{"compound": "Ga6P5SCl", "space_group": "No. 31", "method": "r2SCAN+D4", "crystallographic density D_x [g/cm³]": 3.88, "decomposition energy (negative if stable) [meV per atom]": 3}
{"compound": "LaAgH2", "space_group": "No. 63", "method": "r2SCAN meta-GGA", "crystallographic density D_x [g/cm³]": 6.92, "decomposition energy (negative if stable) [meV per atom]": 120, "cohesion energy [eV/atom]": 3.31, "density of states at the Fermi level [per eV per atom]": 0.38}
{"compound": "HfSeS", "space_group": "No. 164", "method": "r2SCAN+D4", "crystallographic density D_x [g/cm³]": 6.61, "decomposition energy (negative if stable) [meV per atom]": 7}
{"compound": "MgHg2ZnS4", "space_group": "No. 17", "method": "r2SCAN meta-GGA", "crystallographic density D_x [g/cm³]": 5.48, "decomposition energy (negative if stable) [meV per atom]": 39, "cohesion energy [eV/atom]": 2.74}
{"compound": "Na3AsO2S2", "space_group": "Cm", "method": "r2SCAN+rVV10", "crystallographic density D_x [g/cm³]": 2.65, "decomposition energy (negative if stable) [meV per atom]": 45, "cohesion energy [eV/atom]": 3.68}
{"compound": "Li2HF", "space_group": "No. 164", "method": "r2SCAN meta-GGA", "crystallographic density D_x [g/cm³]": 1.50, "cohesion energy [eV/atom]": 3.38}
{"compound": "Ca2N", "space_group": "R-3m", "method": "DFT (PBEsol)", "crystallographic density D_x [g/cm³]": 2.25, "density of states at the Fermi level [per eV per atom]": 0.30}
{"compound": "ThGaBi", "space_group": "No. 63", "method": "r2SCAN+rVV10", "crystallographic density D_x [g/cm³]": 10.37, "decomposition energy (negative if stable) [meV per atom]": 172, "cohesion energy [eV/atom]": 4.52, "density of states at the Fermi level [per eV per atom]": 0.50}
{"compound": "Re2BeSi", "space_group": "No. 99", "method": "r2SCAN meta-GGA", "crystallographic density D_x [g/cm³]": 13.89, "cohesion energy [eV/atom]": 6.19, "density of states at the Fermi level [per eV per atom]": 0.17}
{"compound": "thorium orthogermanate", "space_group": "No. 88", "experiment": "density 7.98 g/cm³ (scheelite (α), directly measured density)", "method": "r2SCAN+rVV10", "crystallographic density D_x [g/cm³]": 8.05, "decomposition energy (negative if stable) [meV per atom]": 1, "cohesion energy [eV/atom]": 6.71}
{"compound": "LiLaGeS4", "space_group": "No. 40", "method": "r2SCAN+rVV10", "crystallographic density D_x [g/cm³]": 3.69, "decomposition energy (negative if stable) [meV per atom]": -10, "cohesion energy [eV/atom]": 4.65}
{"compound": "RbTlSe", "space_group": "No. 11", "method": "r2SCAN+rVV10", "crystallographic density D_x [g/cm³]": 5.58, "decomposition energy (negative if stable) [meV per atom]": 13, "cohesion energy [eV/atom]": 2.84}
{"compound": "Na5CuO2S", "space_group": "No. 123", "method": "r2SCAN meta-GGA", "crystallographic density D_x [g/cm³]": 2.43, "decomposition energy (negative if stable) [meV per atom]": -14, "cohesion energy [eV/atom]": 3.26}
{"compound": "A15 V3Ir", "space_group": "Pm-3n", "method": "r2SCAN meta-GGA", "crystallographic density D_x [g/cm³]": 10.65, "decomposition energy (negative if stable) [meV per atom]": -146, "cohesion energy [eV/atom]": 5.85, "density of states at the Fermi level [per eV per atom]": 0.45}
{"compound": "α-Ca3Al2N4", "experiment": "Ca3Al2N4 (monoclinic, second polymorph): density 3.166 g/cm³ (single crystal, calculated from X-ray cell)", "method": "r2SCAN meta-GGA", "crystallographic density D_x [g/cm³]": 3.13, "decomposition energy (negative if stable) [meV per atom]": -14, "cohesion energy [eV/atom]": 4.96}
{"compound": "NiCuAl2Si2", "space_group": "I-42d", "method": "r2SCAN meta-GGA", "crystallographic density D_x [g/cm³]": 4.56, "decomposition energy (negative if stable) [meV per atom]": -1, "cohesion energy [eV/atom]": 4.52, "density of states at the Fermi level [per eV per atom]": 0.18}